Simulation summary

Formula; Symmetry; Method; Remark; ΔEf [eV/atom]; measured
H2InBr5; P1; DFT-LDA; doubtful: it includes the strain energy of another functional's geometry; -0.76; -
Ag2KRbSe2; P4mm; r2SCAN+rVV10; -; -0.78; -
K2ZrCl2I4; C2/m; r2SCAN meta-GGA; -; -1.77; -
δ-Ni2Al3; -; DFT (PBEsol); -; -0.63; formation enthalpy -282.6 kJ/mol (δ)
ScAg3Cl6; R-3; r2SCAN meta-GGA; -; -1.35; -
SnAg4Au; C2/m; AM05; -; -0.05; -
Bi2PdBa; Cmcm; DFT (PBEsol); -; -0.69; -
Ni2CuIn; P4/mmm; r2SCAN-L; doubtful: it includes the strain energy of another functional's geometry; -0.06; -
MAX-phase SnHf2N; -; MS-B86bl; -; -1.02; -
MgZnCdSe2Te; P1; DFT (PBEsol); -; -0.71; -
SnAg5; R32; HSE06 hybrid DFT; -; -0.01; -
AlRh2Ta; Fm-3m; BLYP; -; -0.68; -
PbSi5C6; P31m; DFT (PBEsol); -; 0.07; -
Na2InGaS4; I-42m; PET-MAD-S 1.6 (machine-learned potential); -; -1.09; -
GaCoGe; F-43m; DFT-LDA; -; -0.25; -
InTi5; P4/mmm; DFT-LDA; -; -0.07; -